Simulation summary

compound  case  method  nearest-neighbor Hf–Sb distance (4 Sb atoms) [angstrom]  harmonic hafnium–antimony stretch constant for the 4 closest antimony atoms [eV/Å²]
AlSb  hafnium substitutional on aluminum (Hf$_{Al}$), q = +1  DFT (PBEsol)  2.77  7.1